{"formula": "amorphous In-Ga-Zn oxide (In:Ga:Zn = 4:1:1)", "case": "O atom (bonded to 4 In at 2.15 to 2.28 Å), defect-free, quenched sample 5", "xc": "LAK on r2SCAN geometries", "remark": "such values missed their lab check; a learned potential made the glass", "NQCC C_Q for ¹⁷O [MHz]": 1.77}
{"formula": "Mo(110) (clean)", "case": "band of the up-and-down vibration of H bonded to three Mo (mixed with the in-plane vibration of H bonded to three Mo; one mode per cell) at the reacting site after the step OH* → O* + H* (earlier: OH is adsorbed alone), 1.1 nm² per periodic cell", "xc": "r2SCAN+rVV10", "remark": "the product may have lower forms", "contribution of the assigned motion to the band [%]": 67}
{"formula": "monoclinic ZrO2", "sg": "P21/c", "case": "N on O's site next to Y on Zr's site, in its lowest form at each charge", "xc": "r²SCAN", "remark": "its two charges lie on unlike sites or axes; not checked against measurements", "(4+/3+) charge transition level above the VBM [eV]": 0.20, "pressure coefficient of ε(+4/+3) − EV [meV/GPa]": -26, "pressure coefficient of the (+4/+3) transition level relative to the conduction band, as depth below the CBM [meV/GPa]": 27}
{"formula": "Ga3AlP4", "sg": "P-43m, No. 215", "case": "H substituting for P, chemically ordered alloy", "xc": "DD-RSH-CAM", "nearest-neighbour distance dNN of H (neighbour: Al), charge +2 [Å]": 1.68, "off-center displacement of H (charge state +2) [Å]": 0.54, "nearest-neighbour distance dNN of H (neighbour: Ga), charge 0 [Å]": 1.81, "off-center displacement of H (charge state 0) [Å]": 1.22, "nearest-neighbour distance dNN of H (neighbour: Ga), charge -1 [Å]": 1.64, "off-center displacement of H (charge state -1) [Å]": 1.17}
{"formula": "CH2CHCCH adsorbed on Ir(100)", "xc": "optB88-vdW//rev-vdW-DF2", "remark": "the same calculation in rev-vdW-DF2 missed its lab check on binding energies", "G_ads (harmonic), 10 Pa, 200 °C [eV]": -2.79, "G_ads (harmonic), 10 Pa, 300 °C [eV]": -2.48, "G_ads (harmonic), 10 Pa, 400 °C [eV]": -2.17}
{"formula": "hydroxyl-covered (0001) facet of hexagonal-phase La2O3 (10.0 OH/nm²)", "case": "band of the O-H stretch of hydrogen-bonded OH bonded to three La (one mode per cell) at the reacting site after the step O-H* + MoO2Cl2 → O-MoO2Cl* + HCl, 1.2 nm² per periodic cell", "xc": "r2SCAN+rVV10", "remark": "one of several forms of this termination; the product may have lower forms", "mean bond length ⟨r⟩ of the stretching bonds [Å]": 0.965, "Cartesian interatomic force constant along the bond [eV/Å²]": 48.2, "H-bond contact distance between H and O [Å]": 2.12}
{"formula": "bare ZrN(100)", "case": "ordered monolayer of the phosphonic acid C18H39O3P (R-PO(OH)2 → RPO3H* + ½ H2, R = octadecyl), 3.82 molecules per nm², 2 per cell", "xc": "rev-vdW-DF2", "remark": "this kind of calculation missed its lab check", "molecular layer thickness, taken as the vertical distance from the uncoated surface's top atom to the layer's top atom, H not counted [Å]": 18.6}
{"formula": "amorphous mixed oxide of indium, gallium and zinc in the atomic proportions 5:1:6", "case": "Zn atom (bonded to 4 O; 3.75 Å from the defect) at an O vacancy with one H 2.7 Å away (charge -1; as H on metal; the missing O was bonded to 2 In and 2 Zn; the metals nearest to the vacant site are In at 1.7 Å, Zn at 1.9 Å, In at 2.0 Å, Zn at 2.7 Å and Ga at 3.6 Å)", "xc": "r²SCAN", "remark": "such values missed their lab check; a learned potential made the glass; it may ionize in a larger cell; metals trap two of the electrons, and in HSE06 such forms are almost never as stable as charge +1", "C_Q (e²qQ/h) of ⁶⁷Zn [MHz]": 17.0, "asymmetry ηQ of the quadrupole coupling tensor": 0.67}
{"formula": "the aqueous conversion of [WO2(C3H3O4)2(OH)]⁻ (distorted octahedral, singlet, ligand bound by 3 carboxyl O, protonated at carboxyl O ×2) to [WO2(C3H2O4)(C3H3O4)]⁻ (octahedral, singlet, ligand bound by 4 carboxyl O, protonated at carboxyl O)", "case": "balanced by liquid water; ligand, in any protonation state: malonate", "xc": "r2SCAN-D4/SMD//B3LYP-D4 with no outer waters", "remark": "not checked against measurements", "ΔG° at 25 °C [kJ mol⁻¹]": 2.0}
{"formula": "alpha-Al2O3", "sg": "R-3c, No. 167", "case": "Ga-Mg pair (Ga_Al–Mg_Al), charge state 0, total spin 1/2, approximate point group C1", "xc": "r2SCAN on HSE06 geometries", "N↑ − N↓ summed over all Al atoms [electrons]": -0.01, "N↑ − N↓ summed over all Ga atoms [electrons]": 0.00, "N↑ − N↓ summed over all Mg atoms [electrons]": 0.00, "N↑ − N↓ summed over all O atoms [electrons]": 1.02}
{"formula": "amorphous Si3N4 with NH2 and NH (rearranged configuration)", "case": "one impact of a neutral 50 eV Ar atom, incidence at 75° to the normal, projectile path 0.93 Å from H 0.8 Å under the surface top and 1.55 Å from N 1.4 Å under the surface top, 0 K slab, depths from the highest atom of the host, negative above it", "xc": "r2SCAN molecular dynamics", "remark": "one trajectory, not a mean; a learned potential made the glass", "projectile nearest-neighbour distance after 0.8 fs [Å]": 3.02, "projectile nearest-neighbour distance after 5 fs [Å]": 2.61, "projectile nearest-neighbour distance after 9.2 fs [Å]": 2.03, "projectile nearest-neighbour distance after 13.4 fs [Å]": 1.60, "projectile nearest-neighbour distance after 17.8 fs [Å]": 1.65, "projectile nearest-neighbour distance after 18.6 fs [Å]": 1.72}
{"formula": "gas-phase dissociative electron attachment e⁻ + S(NHMe)(NEtMe) → S(NHMe) + NEtMe⁻", "xc": "B2GP-PLYP-D3(BJ)//ωB97X-D3(BJ)", "remark": "not checked against measurements", "0 K thermochemical threshold energy [eV]": 1.47}
{"formula": "COOH* → CO2* + H* on the Al-terminated Ni2Al3(10-11) surface", "xc": "rev-vdW-DF2", "remark": "not checked against measurements", "ΔEr (each adsorbed species calculated separately) [eV]": -0.83}
{"formula": "the aqueous cleavage of the Si-H bond of Si-H at a corner of a ten-atom cage cut from silicon and capped with H, as on a (111) face (a cluster model of silicon) by NH2O⁻", "case": "3 further explicit waters, etchant at 1 mol/L, associative path", "xc": "ωB97M-V/SMD//B3LYP-D4", "remark": "this method missed its lab check", "Δ‡G at 25 °C (greatest increase from the reactants or any preceding local minimum) [kJ mol⁻¹]": 102.2, "log10 of the reaction rate per bond in 1/s from the Eyring equation at 25 °C with 1 M etchant": -5.1, "decimal logarithm of the second-order Eyring rate coefficient per bond in dm³ mol⁻¹ s⁻¹ at 25 °C and infinite dilution": -5.1}
{"formula": "amorphous mixed oxide of indium, gallium and zinc in the atomic proportions 1:4:1", "case": "Zn atom (bonded to 4 O; 2.59 Å from the defect) at interstitial H (charge -1; as H on metal; nearest metals Ga at 1.7 Å, Zn at 1.9 Å, Zn at 2.6 Å, Ga at 3.1 Å and Ga at 3.3 Å)", "xc": "r²SCAN", "remark": "such values missed their lab check; a learned potential made the glass; usually not the lowest form at this charge", "C_Q (e²qQ/h) of ⁶⁷Zn [MHz]": 20.1, "asymmetry ηQ of the quadrupole coupling tensor": 0.49}
{"formula": "α-cristobalite SiO2(101) surface with 2.4 OSi(CH3)3 and 2.4 OH groups per nm²", "case": "C atom (in a molecule with no bond to the surface; bonded to 2 O and C) of intact adsorbed EtCOOH, areal coverage of 0.61 per square nanometer", "xc": "r2SCAN ΔSCF on r2SCAN+rVV10 geometries", "remark": "not checked against measurements; one of several forms of this termination; at best metastable, as a reacted form is lower; less sure, as electrons probably drifted into a level that the hole pulls down", "C 1s CLS vs. C bonded to 2 O and C in gas-phase propionic acid [eV]": -1.01, "final-state (screening) part of the C 1s shift (relative to C bonded to 2 O and C in gaseous EtCOOH) [eV]": -1.12}
{"formula": "Ge", "case": "Ni substitutional, charge-state-specific ground-state geometry", "measured": "Ge (Fd-3m): defect level above the valence band = 0.22 eV (for Ni, double acceptor, first ionisation level)", "xc": "HSE", "remark": "the spin is unsure", "(-/2-) charge transition level above the VBM [eV]": 0.35, "pressure coefficient of ε(-1/-2) − EV [meV/GPa]": 25, "pressure coefficient of the (-1/-2) transition level relative to the conduction band, as depth below the CBM [meV/GPa]": 25}
{"formula": "La_i in amorphous WSi2", "case": "initial guess: largest voids, structure relaxed, mean across sites", "xc": "r²SCAN", "remark": "this method missed its lab check; a learned potential made the glass; other atoms move most in some hops; single hops understate the barrier to diffusion", "migration barrier of the lowest-energy single hop, relative to its starting site [eV]": 1.88, "solution energy at the saddle point of the lowest-barrier hop, relative to bulk La [eV]": 1.45}
{"formula": "TiN", "sg": "Fm-3m, No. 225", "case": "(100) cleavage with Mo replacing Ti atoms at the fracture plane, Mo at 2.79 atoms per nm² = 1 per 4 primitive cells of the plane, no net charge, fracture between atomic planes spaced 2.12 Å, Ti+N-terminated on both sides", "xc": "r²SCAN", "cohesive stress at a rigid separation of 0.25 Å [GPa]": 30.9, "cohesive stress at a rigid separation of 0.37 Å [GPa]": 33.2, "cohesive stress at a rigid separation of 0.45 Å [GPa]": 32.8, "cohesive stress at a rigid separation of 0.65 Å [GPa]": 28.0, "cohesive stress at a rigid separation of 0.9 Å [GPa]": 19.4, "cohesive stress at a rigid separation of 1.4 Å [GPa]": 7.67}
{"formula": "initially bare Al(110), then modified (added Br: 6.7 per nm²)", "case": "recoil ejection of AlBr from the surface, kick along the outward normal to the group AlBr as a whole with ligands that it shared with its neighbours, which has 7 Al-Al, 1 Al-Br and 1 Br-Al bonds to the surface and whose Al lies 2.24 Å below the highest atom, 0.90 nm² cell at 0 K, one trajectory after a recoil of 3.651 eV", "xc": "r2SCAN molecular dynamics", "magnetic moment summed over the atomic spheres of the AlBr at 195.98 fs [μ_B]": 0.00, "magnetic moment summed over the atomic spheres of the AlBr at 246.62 fs [μ_B]": 0.00, "magnetic moment summed over the atomic spheres of the AlBr at 305.06 fs [μ_B]": 0.00}
{"formula": "nitrogen-deficient layered hexagonal AlN (no buckling allowed) with Mg at a cation fraction of 12.5% compensated by vacancies at 4.17% of the nitrogen positions", "case": "fully relaxed Al42Mg6N46 supercell, one special quasi-random structure", "xc": "LDA", "remark": "not checked against measurements", "E − Ewz [meV per formula unit]": 101.2}
{"formula": "one B atom on free-standing monolayer h-BN with a 21.8° tilt boundary of pentagons and heptagons, with B-B bonds", "case": "the relaxed defect's two sides differ, and one is called the upper, where it lands from below", "xc": "r2SCAN+rVV10", "remark": "bonds of the sheet break open; the gap may be that of the cell's other boundary", "calculated gap between the highest occupied and lowest unoccupied states at Γ for a sheet supercell of 96 atoms [eV]": 1.79}
{"formula": "wurtzite BeO", "sg": "P63mc, No. 186", "case": "Pt interstitial, growth conditions chosen to minimise the dopant's formation energy, Pt chemical potential 0 eV referenced to the element", "xc": "r2SCAN with HSE06 band edges", "remark": "a lower state may be missing; not checked against measurements", "E_form at the VBM (q = +1) [eV]": 8.31, "E_form at the VBM (q = 0) [eV]": 11.91, "E_form at the VBM (q = -2) [eV]": 25.62, "midgap formation energy [eV]": 11.91}
{"formula": "SiO2 glass with six Si atoms per OH group (represented by Si36O75H6)", "case": "reaction Si-O + CH3OH → Si-OCH3 + H-O of one molecule with one Si-O bond, transition state for attack on a representative 1.64 Å Si–O bond, attacked Si coordinated by 4 O, leaving O by 2 Si at 132° to that bond", "xc": "r2SCAN+rVV10", "remark": "the glass is a bond-switching model; leaves out any barrier to the bond's final parting", "imaginary wavenumber ν̃‡ with the spectator glass atoms fixed [cm^-1]": 1214, "interatomic distance from the attacked Si center to the leaving-group O [Å]": 1.76, "internuclear distance r between the attacked silicon and the oxygen of the attacking molecule [Å]": 1.78, "distance between the O of the molecule and the transferred H [Å]": 1.28, "interatomic distance between the departing O and the migrating H [Å]": 1.20}
{"formula": "InN (11-20) surface, otherwise clean", "case": "reaction H2(g) + C2H5* → H* + C2H6(g) (exchange with a surface group; the molecule's H atom bonds to the surface group's C atom, and the rest of the molecule stays on the surface) at a surface In atom, neighbouring N site occupied by H, cell area 1.40 nm²", "xc": "rev-vdW-DF2//r2SCAN+rVV10", "remark": "not checked against measurements", "E_ads before reaction (negative = bound) [eV]": -0.08, "reaction energy ΔE, separated reactants → separated products [eV]": -0.18, "reaction energy to the adsorbed product state, referenced to the separated reactants, before desorption [eV]": -0.46, "desorption energy of the gas-phase product [eV]": 0.28}
{"formula": "monoclinic HfO2", "case": "C-Lu pair (C_O–Lu_Hf), charge +2, spin 1/2, on the O site with 3 Hf at a mean 2.08 Å, about C1 symmetry, nucleus: Hf with 6 O at 2.06 to 2.22 Å and 1 C at 2.30 Å, 2.3 Å from the atom with the most spin", "xc": "DD-PBE0 on HSE06 geometries", "remark": "the isotropic part lacks core polarization", "isotropic component of the ¹⁷⁷Hf hyperfine tensor [MHz]": 38.8, "axial part (A∥ − A_iso)/2 of the ¹⁷⁷Hf hyperfine tensor [MHz]": 11.8}
{"formula": "a-HfO2-coated a-SiO2", "case": "Si atom (bonded to 4 O at 1.59 to 1.72 Å; 3.8 Å from the defect's centre; 1.7 Å into the amorphous SiO2 from the interface) at an O vacancy with added H (charge +3; 0.9 Å into the amorphous HfO2 from the interface) in a stack", "xc": "r2SCAN ΔSCF on HSE06 geometries", "remark": "atoms' shifts narrowly missed their lab check; one small model of the interface; includes a wider rearrangement of the stack; atoms move off their sites; the passivant doesn't stay bonded at the defect; the frozen core made Si's shifts 12% too large in test molecules", "silicon 2p binding energy minus its average over the interior of the amorphous SiO2 lacking the defect [eV]": 1.39}
{"formula": "AlN", "case": "Mg-Sc pair (Mg_Al–Sc_Al), charge 0, spin 1/2, about Cs symmetry, nucleus: Sc with 4 N at 2.04 to 2.05 Å, part of the defect, 4.98 Å from the atom with the most spin", "xc": "DD-PBE0 on HSE06 geometries", "Voronoi atomic spin population ρ [electrons]": 0.006}
{"formula": "F-covered Au(111) at a coverage of 27.5 F atoms/nm², starting from the clean surface", "case": "removal of one surface atom as AuF3(g), 0.87 nm² slab cell", "xc": "RPBE//r2SCAN+rVV10", "remark": "not checked against measurements; a rebuilt layer, which a real surface needn't reach; an upper bound", "minimum removal energy over the sites sampled, any ligands coming from the surface [eV]": 1.01}
{"formula": "HfC", "sg": "Fm-3m, No. 225", "case": "Mg diffusion by exchange with a vacancy, substitutional on the Hf site, paired with a Hf vacancy, chemical potentials limited by the elemental phases or spontaneous vacancy formation, competing compounds neglected", "xc": "r²SCAN", "remark": "this method missed its lab check; a lower path may be missing; diffusion in real samples may be far faster", "activation energy for diffusion including vacancy formation in the hafnium-rich limit [eV]": 11.74, "activation energy for diffusion including vacancy formation in the carbon-rich limit [eV]": 10.30}
{"formula": "reaction Ru(cod)(CO)3* → Ru(cod)(CO)2* + CO* on Ru(0001) precovered with 7.5 NH per nm²", "case": "1.59 nm² cell, cod: 1,5-cyclooctadiene", "xc": "harmonic transition-state theory on RPBE//rev-vdW-DF2", "remark": "the layer has a lower arrangement that the search missed; may be too fast, as any rise to the separated fragments isn't counted", "log10 of the unblocked reaction probability per gas-surface encounter at 300 °C (no blocking by the layer)": -9.7}
{"formula": "pseudomorphic Si0.5Ge0.5/Si(001)", "case": "Si atom (bonded to 3 Si at 2.35 to 2.63 Å and 1 Ge at 2.40 Å; 2.1 Å from the defect's centre; 2.1 Å into the Si0.5Ge0.5 from the interface) at a Ge vacancy (charge -2; 3.5 Å into the Si0.5Ge0.5 from the interface) in a stack", "xc": "r2SCAN ΔSCF on HSE06 geometries", "remark": "atoms' shifts narrowly missed their lab check; one small model of the interface; the frozen core made Si's shifts 12% too large in test molecules", "Si 2p binding energy shift with respect to the same atom without the defect [eV]": -0.73}